DFT results

[rev-vdW-DF2] bare anatase TiO2(101), ordered monolayer of the amine C12H27N (R-NH2 → RNH2*, R = dodecyl), 3.45 molecules per nm², 2 per cell (remark: this kind of calculation missed its lab check; such tilts were far too large): mean tilt of the tails from the surface normal = 51 degrees
[rev-vdW-DF2] clean Au(111) single-crystal surface, ordered monolayer of the thiol C8H18S (R-SH → RS* + ½ H2, R = octyl), 3.92 molecules per nm², 2 per cell (remark: this kind of calculation missed its lab check; without the metal adatoms that real thiolates bind; such tilts were far too large; without the herringbone reconstruction): mean tilt of the tails from the surface normal = 44 degrees
[rev-vdW-DF2] clean monoclinic HfO2(001), ordered monolayer of the carboxylic acid C9H18O2 (R-COOH → RCOO* + H*, R = octyl, H* on a surface anion), 2.53 molecules per nm², 2 per cell (remark: this kind of calculation missed its lab check; such tilts were far too large; includes a rearrangement of the surface): mean tilt of the tails from the surface normal = 68 degrees
[rev-vdW-DF2] bare Cu(100), ordered monolayer of the alkyne C14H26 (R-C≡CH → RCC* + ½ H2, R = dodecyl), 4.51 molecules per nm², 2 per cell (remark: this kind of calculation missed its lab check; such tilts were far too large): mean tilt of the tails from the surface normal = 38.5 degrees
[rev-vdW-DF2] unmodified TiN (100) surface, ordered monolayer of the phosphonic acid C6H7O3P (R-PO(OH)2 → RPO3* + H2, R = phenyl), 4.48 molecules per nm², 2 per cell (remark: this kind of calculation missed its lab check; such tilts were far too large): mean tilt of the tails from the surface normal = 6 degrees
[rev-vdW-DF2] hydroxylated α-Al2O3(0001), with 15.3 bridging OH per nm², ordered monolayer of the aminosilane C12H29NSi (O-H* + R-SiMe2(NMe2) → O-SiMe2R* + HNMe2, R = octyl), 3.41 molecules per nm², 2 per cell (remark: this kind of calculation missed its lab check; such tilts were far too large): mean tilt of the tails from the surface normal = 25.5 degrees
[rev-vdW-DF2] β-Si3N4(0001) terminated with 6.0 OH nm⁻² and 6.0 NH nm⁻², ordered monolayer of the silanetriol C4H12O3Si (O-H* + R-Si(OH)3 → O-Si(OH)2R* + H2O, R = butyl), 4 molecules per nm², 2 per cell (remark: this kind of calculation missed its lab check; such tilts were far too large; the silanes aren't cross-linked): mean tilt of the tails from the surface normal = 11 degrees
[rev-vdW-DF2] clean Mo(110) single-crystal surface, ordered monolayer of the phosphonic acid C18H39O3P (R-PO(OH)2 → RPO3* + H2, R = octadecyl), 4.09 molecules per nm², 2 per cell (remark: this kind of calculation missed its lab check; such tilts were far too large): mean tilt of the tails from the surface normal = 44 degrees
[rev-vdW-DF2] H–Si(111) (one H on each surface Si), ordered monolayer of the alkyne C10H18 (Si-H* + R-C≡CH → Si-CH=CHR*, R = octyl), 3.13 molecules per nm², 2 per cell (remark: this kind of calculation missed its lab check; such tilts were far too large): mean tilt of the tails from the surface normal = 55.5 degrees
[rev-vdW-DF2] clean Ta(110) single-crystal surface, ordered monolayer of the thiol C6H6S (R-SH → RS* + ½ H2, R = phenyl), 5.21 molecules per nm², 2 per cell (remark: this kind of calculation missed its lab check; such tilts were far too large): mean tilt of the tails from the surface normal = 12.5 degrees
[rev-vdW-DF2] clean Ru(0001) single-crystal surface, ordered monolayer of the carboxylic acid C13H10O2 (R-COOH → RCOO* + ½ H2, R = biphenyl-4-yl), 4.54 molecules per nm², 2 per cell (remark: this kind of calculation missed its lab check; such tilts were far too large): mean tilt of the tails from the surface normal = 2.5 degrees
[rev-vdW-DF2] bare monoclinic ZrO2(-111), ordered monolayer of the amine C4H11N (R-NH2 → RNH2*, R = butyl), 4.51 molecules per nm², 2 per cell (remark: this kind of calculation missed its lab check; such tilts were far too large): mean tilt of the tails from the surface normal = 17 degrees
[rev-vdW-DF2] α-quartz SiO2(0001) with 9.7 geminal silanols per nm², ordered monolayer of the aminosilane C15H35NSi (O-H* + R-SiMe2(NMe2) → O-SiMe2R* + HNMe2, R = undecyl), 2.44 molecules per nm², 2 per cell (remark: this kind of calculation missed its lab check; such tilts were far too large): mean tilt of the tails from the surface normal = 57.5 degrees
[rev-vdW-DF2] bare monoclinic WO3(001), ordered monolayer of the amine C4H11N (R-NH2 → RNH2*, R = butyl), 3.69 molecules per nm², 2 per cell (remark: this kind of calculation missed its lab check; such tilts were far too large): mean tilt of the tails from the surface normal = 37 degrees
[rev-vdW-DF2] bare wurtzite ZnO(10-10), ordered monolayer of the thiol C8H18S (R-SH → RS* + H*, R = octyl, H* on a surface anion), 3.98 molecules per nm², 2 per cell (remark: this kind of calculation missed its lab check; such tilts were far too large): mean tilt of the tails from the surface normal = 45.5 degrees
[rev-vdW-DF2] unmodified Cu2O (111) surface, ordered monolayer of the amine C4H11N (R-NH2 → RNH2*, R = butyl), 4.84 molecules per nm², 3 per cell (remark: this kind of calculation missed its lab check; such tilts were far too large; a non-stoichiometric surface may be more stable; not every molecule is bonded to the surface; includes a rearrangement of the surface): mean tilt of the tails from the surface normal = 35 degrees
[rev-vdW-DF2] clean W(110) single-crystal surface, ordered monolayer of the thiol C12H10S (R-SH → RS* + ½ H2, R = biphenyl-4-yl), 4.72 molecules per nm², 2 per cell (remark: this kind of calculation missed its lab check; such tilts were far too large): mean tilt of the tails from the surface normal = 14.5 degrees
[rev-vdW-DF2] 4H-SiC(0001), with one OH on each top Si atom, ordered monolayer of the silanetriol C18H40O3Si (O-H* + R-Si(OH)3 → O-Si(OH)2R* + H2O, R = octadecyl), 3.49 molecules per nm², 2 per cell (remark: this kind of calculation missed its lab check; on the hexagonally stacked one of this polytype's two terraces; such tilts were far too large; the silanes aren't cross-linked; a proton has passed between the heads, so the equation gives their average form): mean tilt of the tails from the surface normal = 53 degrees
[rev-vdW-DF2] bare Pt(111), ordered monolayer of the thiol C4H10S (R-SH → RS* + ½ H2, R = butyl), 4.28 molecules per nm², 2 per cell (remark: this kind of calculation missed its lab check; such tilts were far too large): mean tilt of the tails from the surface normal = 41.5 degrees